{"formula": "HfSiGe2O8", "sg": "Cmmm", "xc": "OFR2", "remark": "doubtful: it includes the strain energy of another functional's geometry", "formation energy [eV/atom]": -2.35}
{"formula": "AlZn3Mg2", "sg": "R-3m", "xc": "vdW-DF-cx", "density of states within about 0.2 eV of the Fermi level [states/eV per atom]": 0.323}
{"formula": "GaSc3Ca2Te8", "sg": "Pm", "case": "lattice parameters set to Ca2Al3GaTe8 values", "xc": "r2SCAN meta-GGA", "mean distance to the nearest neighbour [Å]": 2.779, "mean distance from the Sc site to its 4 nearest neighbours [Å]": 2.772}
{"formula": "Sr2PdSe", "sg": "R-3m", "xc": "GGA-PBEsol", "elastic Debye temperature [K]": 223.0}
{"formula": "AuAg2SbTe4", "sg": "I-42m", "xc": "GGA-PBEsol", "elastic constant C33 [GPa]": 57.63, "elastic constant C44 [GPa]": 17.32, "Poisson's ratio (Hill average)": 0.396, "longitudinal speed of sound in a polycrystal [km/s]": 3.101, "transverse speed of sound in a polycrystal [km/s]": 1.288, "elastic Debye temperature [K]": 137.0}
{"formula": "GeBi2STe3", "sg": "R3m", "xc": "rVV10", "formation energy [eV/atom]": -0.26}
{"formula": "Au2SrBa3O4Br2", "sg": "Cm", "xc": "GGA-PBEsol", "transverse speed of sound in a polycrystal [km/s]": 1.547, "elastic Debye temperature [K]": 176.7}
{"formula": "HfZr2Ta3Mn6", "sg": "Cmmm", "xc": "GGA-PBEsol", "remark": "doubtful: it relaxed to a cell whose proportions differ from the given one's by over 8%", "energy of mixing from HfTaMn2 and ZrTaMn2 in the P4/mmm structure [meV/atom]": 0.313, "Poisson's ratio (Hill average)": 0.320, "longitudinal speed of sound in a polycrystal [km/s]": 5.225, "transverse speed of sound in a polycrystal [km/s]": 2.687, "elastic Debye temperature [K]": 366.7}